## a 4-atom Ta cluster on bare NiAl(110), lowest form found, unreacted with the surface
RPBE results
remark: the same calculation in r2SCAN+rVV10 missed its lab check
cluster binding energy per atom vs. separated adatoms on the surface (positive = bound): 1.28 eV
energy cost of splitting off one atom as an isolated adatom: 1.93 eV
energy per metal atom referenced to the bulk phase of the metal: 1.66 eV
per-atom atomization energy of the supported cluster, to free atoms and the bare surface: 5.82 eV
fragmentation energy into adsorbed clusters of 2 and 2 atoms: 2.97 eV

## otherwise hydrogen-terminated Ge(110) surface, reaction BCl3(g) → BCl2* + Cl* (dissociative adsorption) at two bonded surface atoms (bare Ge and bare Ge), 1.36 nm² slab cell
r2SCAN+rVV10 results
ZPE shift of the forward reaction barrier, from the adsorbed state: -0.01 eV
change in the transition-state energy on including ZPE, versus separated reactants: 0.00 eV
ΔZPE_ads before reaction: 0.01 eV
zero-point vibrational contribution to the energy of reaction, with the separated reactants as the zero of energy and the product as the final state: 0.03 eV